Calculated properties

Compound, Space group, System, Theory, Remark, Substitutional energy [eV]
Sc4ZrN4, I4/m, "Bi substituting for Sc, 1 in 16", OFR2, doubtful: it includes the strain energy of another functional's geometry, 6.36
Ti3Al, I4/mmm, "Pb substituting for Al, 1 in 9", TM, doubtful: it includes the strain energy of another functional's geometry, 0.61
Pt3Si, Pnma, "Ge substituting for Si, 1 in 8", SevenNet-0 (machine-learned potential), -, 0.80
AgCu2PS4, #31, "Sb_S defect (site 1 of 3), site fraction 1/16", mBEEF, doubtful: it includes the strain energy of another functional's geometry, 1.89
V5RuSi2, #115, "Al_Si defect, site fraction 1/8", r²SCAN, -, 1.06
ordered Ta0.25Nb0.75Fe2, #160, "Mn_Fe defect (site 2 of 4), site fraction 1/32", r²SCAN, -, 0.05
MgScPt4Si2, Amm2, "Cu substituting for Pt (site 2 of 2), 1 in 12", HSE06, -, 1.39
La2Pt4InSi3, #21, "Zn_Si defect (4-fold site), site fraction 1/9", PBEsol, -, 0.26
Hf4Zr3C3N4, #8, "B_C defect (site 2 of 3), site fraction 1/9", PBEsol, -, 1.03
ordered HgS0.5Te0.5, #122, "Br_S defect, site fraction 1/8", r²SCAN+D3(BJ)-ATM, -, -0.13
cubic Laves phase UIr2, -, "Y_U defect, site fraction 1/8", SevenNet-0 (machine-learned potential), -, -0.68
MgPt2In, #123, "Pb_In defect, site fraction 1/8", PBEsol, -, 1.35